Calculated properties

When zinc blende Al0.67Sc0.33N doped with 2.08% Gd on the cation sites (stress-free, one quasi-random Al31Sc16GdN48 cell) is calculated with r2SCAN+rVV10 (remark: not checked against measurements), the energy above the wurtzite phase is 111.8 meV per formula unit.
When C2H3O3⁻ binding to [Al(H2O)6]³⁺ in water to give [Al(C2H3O3)(H2O)4]²⁺ with release of 2 H2O (ligand, in any protonation state: glycolate) is calculated with PBE0-D3(BJ)/SMD//B3LYP-D4 with 12 explicit outer waters (remark: the same calculation in ωB97M-V/SMD missed its lab check; the method's mean absolute error on like measurements is 2.2 log units), the log₁₀ K_bind (25 °C) is 7.1.